Computed values

InGaZnO4 (amorphous, quench rate = 3 K/ps), H atom (of a hydroxyl; nearest O at 0.983 and 1.77 Å; its O has Zn at 1.96 Å (which has 4 O), In at 2.17 Å (6 O)) at interstitial H (charge +1; as a hydroxyl; nearest metals Zn at 2.3 Å, Ga at 2.4 Å, In at 2.5 Å, In at 2.8 Å and Zn at 3.0 Å) / HSE06 on r2SCAN geometries (remark: such values missed their lab check, which had only other elements; a learned potential made the glass; includes a lasting rearrangement of the glass) / quadrupole coupling C_Q of ²H: 0.235 MHz / field-gradient asymmetry η: 0.06